Calculated properties

3C-silicon carbide, Ge incorporated on the C sublattice, neutral, defect concentration 1 × 10²⁰ cm⁻³ / HSE06 (partly with r2SCAN force constants) + T-matrix and Boltzmann transport (remark: the same calculation in r2SCAN missed its lab check) / average inverse relaxation time for phonon-defect scattering at 2 THz (force-constant change ΔK only) 0.066 ns⁻¹ / average inverse relaxation time for phonon-defect scattering at 3 THz (force-constant change ΔK only) 0.37 ns⁻¹ / average inverse relaxation time for phonon-defect scattering at 4 THz (force-constant change ΔK only) 1.4 ns⁻¹ / average inverse relaxation time for phonon-defect scattering at 6 THz (force-constant change ΔK only) 13 ns⁻¹ / average inverse relaxation time for phonon-defect scattering at 8 THz (force-constant change ΔK only) 120 ns⁻¹ / average inverse relaxation time for phonon-defect scattering at 12 THz (force-constant change ΔK only) 76 ns⁻¹
Ir(111), with a quarter layer of O in fcc hollows (2×2), C atom (bonded to 3 F and C) of intact adsorbed CF3COOH, coverage 0.98 per nm² / r2SCAN ΔSCF on r2SCAN+rVV10 geometries (remark: not checked against measurements; at best metastable, as a reacted form is lower; a bond of the surface opens) / binding-energy shift ΔE_B of the C 1s level from that of C bound to 3 F and one C in gaseous CF3COOH after addition of the adsorbate-free surface's work function φ -2.36 eV / ΔBE_initial(C 1s) vs C bonded to 3 F and C in gas-phase CF3COOH (adsorbate-free surface WF added) -0.35 eV / final-state contribution to the C 1s core-level shift relative to C bonded to 3 F and C in gas-phase CF3COOH after adding the work function of the adsorbate-free surface -2.01 eV
ZnEt2 adsorbed on Ge(100)-(2×1), with one H on each dimer atom, associative (non-dissociative) adsorption at 0.78 nm⁻² / rev-vdW-DF2//r2SCAN+rVV10 (remark: not checked against measurements; at best metastable, as a reacted form is lower in r2SCAN+rVV10) / E_ad (negative values indicate attraction to the surface) -0.46 eV
cubic BAs in F-43m, H on As's site / G0W0 from r2SCAN + r2SCAN relaxation energies (remark: a lower state may be missing; not converged with the cell's size; not checked against measurements) / acceptor ionization energy (0/1-) 1.43 eV
gaseous TaCl4(OSiH3), name: tetrachloro(siloxo)tantalum / ωB97M-V//ωB97X-D3(BJ) / Ta-centred 5d character of the orbital holding the additional electron in the structurally relaxed anion 68 % / Cl-centred 3p character of the orbital holding the additional electron in the structurally relaxed anion 24 % / share of the attached electron's orbital in the relaxed anion not accounted for by the isolated atoms' occupied shells 7 % / root-mean-square orbital radius r_rms of the excess electron (relaxed anion) 1.7 angstrom
monoclinic hafnia in P21/c, no. 14, W incorporated on the Hf sublattice paired with an O interstitial, charge-state-specific ground-state geometry / HSE06 (remark: the supercell may bias an open shell's anisotropy; not checked against measurements) / P_min (q = -1, E_F at VBM), lowest principal value of the elastic dipole tensor P_ij (P > 0 for expansion) -10.2 eV / elastic dipole tensor, middle principal component, q = -1, E_F at VBM, positive if the defect expands the lattice -4.5 eV / elastic dipole tensor, max. principal value (q = -1, E_F at VBM, > 0 for expansion) 0.8 eV
copper at the (11-23)[1-100] symmetric tilt grain boundary in hcp ruthenium, 1 solute atom per 0.83 nm² / RPBE (remark: only its sign in r2SCAN was checked against measurements) / Rice-Wang embrittlement energy per solute atom, signed negative for embrittlers and positive for cohesion enhancers, solute at its lowest-energy site on either fracture surface -0.80 eV
monoclinic zirconium dioxide, Pd incorporated on the Zr sublattice, charge-state-specific ground-state geometry / HSE06 (remark: not checked against measurements) / P_min (q = -2, E_F at VBM), lowest principal value of the elastic dipole tensor P_ij (P > 0 for expansion) -2.1 eV / elastic dipole tensor, middle principal component, q = -2, E_F at VBM, positive if the defect expands the lattice 8.0 eV / elastic dipole tensor, max. principal value (q = -2, E_F at VBM, > 0 for expansion) 13.1 eV
gaseous Ru(allyl)Cl(CO)⁺, doublet, cation of: (allyl)(carbonyl)chlororuthenium / ωB97X-D3(BJ) / Hirshfeld atomic spin population of chlorine 0.12 / Hirshfeld spin population of the CO ligand 0.00
amorphous ternary oxide containing gallium and zinc in a mole ratio of 1 to 5, O atom (bonded to 1 Ga and 2 Zn; 3.77 Å from the defect) at interstitial H (charge +1; as a hydroxyl; nearest metals Zn at 2.4 Å, Zn at 2.6 Å, Zn at 2.6 Å, Zn at 3.0 Å and Ga at 3.0 Å) / LAK on r2SCAN geometries (remark: such values missed their lab check; a learned potential made the glass) / ¹⁷O quadrupole coupling C_Q (eQV_zz/h) 3.69 MHz
gas-phase dissociation HfH(NMe2) → Hf(NMe2) + H / ωB97M-V//ωB97X-D3(BJ) (remark: not checked against measurements; the spin-orbit correction may lower a closed shell slightly too much) / bond dissociation energy at 0 K 2.90 eV
α-cristobalite SiO2(101) with 4.9 single silanols per nm², reaction O-Hf(NEtMe)(OH)2* + H2O → O-Hf(OH)3* + HNEtMe (co-reactant's ligand exchange; following O-H* + Hf(NEtMe)4 → O-Hf(NEtMe)3* + HNEtMe and then O-Hf(NEtMe)3* + H2O → O-Hf(NEtMe)2(OH)* + HNEtMe and then O-Hf(NEtMe)2(OH)* + H2O → O-Hf(NEtMe)(OH)2* + HNEtMe; the grafted Hf is bonded to one O and one OH of the surface), 1.63 nm² cell / transition-state theory on ωB97M-V//r2SCAN+rVV10 (remark: r2SCAN+rVV10 missed its lab check on barriers) / lg(k/s⁻¹), adsorbed state → TS, at 100 °C 10.2 / lg(k/s⁻¹), adsorbed state → TS, at 200 °C 10.6 / lg(k/s⁻¹), adsorbed state → TS, at 300 °C 10.8 / lg(k/s⁻¹), adsorbed state → TS, at 400 °C 11.0
surface decomposition of (CH3)3CNH* to (CH3)3CN* + H* on the Si termination of tetragonal-phase WSi2(112) / rev-vdW-DF2 / TS N···H distance (bond cleavage) 1.58 angstrom / magnitude of the TS imaginary frequency with the slab atoms held fixed 1156 cm-1 / net Bader charge of the adsorbate at the transition state -1.21 e / ZPE difference between transition state and initial state -0.18 eV
gas-phase dissociative electron attachment e⁻ + Te(OEt)2 → Te(OEt) + OEt⁻ / B2GP-PLYP-D3(BJ)//ωB97X-D3(BJ) (remark: not checked against measurements) / thermochemical threshold at 0 K 0.77 eV
aqueous conversion of [AsO2(HO2)2]⁻ (tetrahedral, singlet, ligand bound by 2 O, protonated at O ×2) to [As(HO2)2(OH)4]⁻ (octahedral, singlet, ligand bound by 2 O, protonated at O ×2), balanced by liquid water; ligand, in any protonation state: peroxide / ωB97M-V/SMD//B3LYP-D4 with 12 explicit outer waters and a learned potential's vibrations (remark: not checked against measurements; unsure by about 10 kJ/mol) / ΔG⦵ at 25 °C 10.0 kJ mol⁻¹
the aqueous cleavage of the Si-H bond of Si(GeH3)(OH)2-H (a cluster model of SiGe) by water, 3 further explicit waters, in pure water, associative path / ωB97M-V/SMD//B3LYP-D4 (remark: this method missed its lab check) / gas-phase electronic energy term in the Gibbs free energy barrier ΔG‡ at 25 °C 38.4 kJ mol⁻¹ / continuum solvation correction ΔΔG_solv to the free-energy barrier at 25 °C 17.3 kJ mol⁻¹ / ZPE correction to the activation free energy at 25 °C -1.4 kJ mol⁻¹ / ΔH‡_thermal (25 °C, excl. ZPE) -3.6 kJ mol⁻¹ / entropic barrier −TΔS‡ at 25 °C 49.9 kJ mol⁻¹
gas-phase reaction ScCp2Me → ScCp2 + Me / a collision-limit estimate on CCSD(T)//PBE0-D3(BJ) (remark: not checked against measurements) / log10 k_∞ (s⁻¹), upper bound, 200 °C -11.2 / log10 k_∞ (s⁻¹), upper bound, 300 °C -6.1 / log10 k_∞ (s⁻¹), upper bound, 400 °C -2.5
an isolated pair of neutral Al and Pb atoms, lowest electronic state found, spin-unrestricted / scalar-relativistic r2SCAN / N↑ − N↓ at 0.25 Å separation 1 / N↑ − N↓ at 0.3 Å separation 1 / N↑ − N↓ at 0.35 Å separation 1 / N↑ − N↓ at 0.4 Å separation 1 / N↑ − N↓ at 0.45 Å separation 1 / N↑ − N↓ at 0.5 Å separation 1
gas-phase reaction Hf(CH3O)3Cp + SiH3OH → Hf(OSiH3)(CH3O)2Cp + CH3OH, second reactant: a molecular model of a lone silanol, in its smallest model; surface modeled: silica / ωB97X-D3(BJ) / activation entropy at 298 K and 1 bar relative to the separated reactants on the singlet surface -195.7 J/(mol K) / ZPE contribution to ΔH‡ relative to the separated reactants on the singlet surface -1.6 kJ mol⁻¹
gas-phase reaction CHCOH → CHCO + H / a collision-limit estimate on PBE0-D3(BJ) with Lindemann falloff (remark: not checked against measurements) / upper-limit log10 k (k in s⁻¹) at 300 °C with 100 Pa of N2 as bath gas -12.0
the reaction CH3CHCHC* → CH2CHCHC* + H* on Si-terminated Mo3Si(110) / harmonic transition-state theory on rev-vdW-DF2 (remark: this method missed its lab check on barriers) / log10 k_f(200 °C) in s⁻¹ 2.0 / log10 k_f(300 °C) in s⁻¹ 3.8 / log10 k_f(400 °C) in s⁻¹ 5.1 / log10 of the reverse rate constant in s⁻¹ at 300 °C, per site at unit coverages 7.6
gas-phase oxidative addition WCp2 + SiH2Cl2 → WH(SiHCl2)Cp2 / r2SCAN-D4//ωB97X-D3(BJ) (remark: the same calculation in ωB97M-V missed its lab check on transition metals' reaction enthalpies; strong spin-orbit coupling is left out) / enthalpy of reaction at 298 K -221.4 kJ mol⁻¹
As substituting for one Ti atom 0.6 Å beneath the Si/Ti-terminated (131) surface of C54 TiSi2, arsenic atom shifts off its nominal site on relaxing, crystal axes a < b < c / BEEF-vdW on rescaled rev-vdW-DF2 geometries (remark: the same calculation in rev-vdW-DF2 missed its lab check on pure metals; metastable, as the impurity lies lower away from the site) / substitution energy of As for Ti (As referenced to gas-phase AsH3 minus 3/2 H2, Ti to solid Ti) 1.42 eV / ΔE_seg (this site minus the equivalent site at 4.6 Å depth) -1.98 eV
amorphous In-Ga-Zn-O (In:Ga:Zn = 3:1:1), O atom (neighbours Zn at 1.86 Å (which has 3 O), Zn at 1.93 Å (4 O), Zn at 1.94 Å (4 O); 3.38 Å from the defect) at an O vacancy holding one H (charge -1; as H on metal; the missing O was bonded to 2 In and 1 Zn; nearest metals Ga at 1.1 Å, Zn at 1.8 Å, Zn at 2.0 Å, In at 3.3 Å and Zn at 3.4 Å) / r2SCAN ΔSCF (remark: not checked against measurements; a learned potential made the glass; it may ionize in a larger cell; metals trap two of the electrons, and in HSE06 such forms are almost never as stable as charge +1; without the cell's charged background, about 0.2 eV higher per unit of positive charge) / O 1s BE shift vs. mean O BE of the defect-free film -0.53 eV